DFT results

We ran r2SCAN+rVV10 on Ga₄Zn (space group R3̄m) and found that its net moment is 0.00 μB per atom.
We ran r2SCAN on Ir₂P₁₀Pt₃ (space group P2₁/c) and found that its net moment is 0.00 μB per atom.
When Be9Sn4Te13 (space group P3m1) is calculated with r2SCAN+rVV10, the net moment is 0.00 μB per atom.
We ran r2SCAN on Mo₄Nb₃W₂ (space group P3̄m1) and found that its net moment is 0.00 μB per atom.
We ran r2SCAN on BeO₁₂W₆ (space group P1) and found that its net moment is 0.00 μB per atom.
We ran r2SCAN on ordered Cd₀.₅Zn₀.₅Ga (space group P4₂/mnm) and found that its net moment is 0.00 μB per atom.
When RuTi₃V (space group R3m) is calculated with r2SCAN, the net moment is 0.00 μB per atom.
When DyHfHg2 (space group Fm-3m) is calculated with r2SCAN (remark: 4f moments left out), the net moment is 0.27 μB per atom.
When CdTiO3 (space group Pna21) is calculated with r2SCANh, the net moment is 0.00 μB per atom.
When CoFe₂Ni₈ (space group C2/m) is calculated with r2SCAN, the net moment is 1.20 μB per atom.
We ran r2SCAN on Lu₂PtTe (space group R3̄m) and found that its net moment is 0.00 μB per atom.
When Al₂B₈MgMo (space group P6/mmm) is calculated with r2SCAN, the net moment is 0.00 μB per atom.
When cubic aluminum monophosphide is calculated with r2SCAN+rVV10, the net moment is 0.00 μB per atom.
We ran r2SCAN+rVV10 on ZnGeSb2 (space group P-42c) and found that its net moment is 0.00 μB per atom.
When Re₃RuY₂ (space group P6₃/mmc) is calculated with r2SCAN, the net moment is 0.00 μB per atom.
We ran r2SCAN on Bi₄O₁₃Pt₄ (space group F4̄3m) and found that its net moment is 0.00 μB per atom.